Simulation summary

Al1 Ga1 Se4 Zn1 (I4̄) was studied in r2SCAN meta-GGA, where its bulk modulus equals 46 GPa.

Within r2SCAN meta-GGA, La2 Pt3 (Fdd2) is found to have a colour CIELAB (L*) of 77, a colour CIELAB (a*) of 0.00, a colour CIELAB (b*) of -1 and a colour CIELAB (C*) of 1.

Within r2SCAN meta-GGA, ordered Ba₁.₅Ca₀.₅Ge (Ibam) is found to have a bulk modulus of 22 GPa.

Cl6 Er1 Fr2 K1 (Fm3̄m) was studied in r2SCAN+rVV10, where its distance to the next valence band equals 0.00 eV.

Ca2 In2 Mg2 N1 (I4₁/amd) was studied in r2SCAN meta-GGA, where its plasma frequency equals 3.39 eV, its rms Fermi velocity equals 6.86 ×10⁵ m/s, its resistivity times mean free path equals 32.3 ×10⁻¹⁶ Ω m², its lowest plasma frequency equals 2.35 eV, its highest plasma frequency equals 3.80 eV and its resistivity times mean free path along best axis equals 27.2 ×10⁻¹⁶ Ω m².

Ir3 La2 Ni1 P4 (P4̄m2) was studied in r2SCAN meta-GGA, where its density equals 10.2 g/cm³.

Within HSE06 hybrid DFT, orthorhombic Al₂Mo₃O₁₂ is found to have a calculated band gap of 5.3 eV.

Within r2SCAN meta-GGA, Cu1 Mg14 O16 Zn1 (P4/mmm) is found to have an elastic constant (C11) of 294 GPa, an elastic constant (C12) of 101 GPa, an elastic constant (C13) of 110 GPa, an elastic constant (C33) of 292 GPa, an elastic constant (C44) of 145 GPa and an elastic constant (C66) of 144 GPa.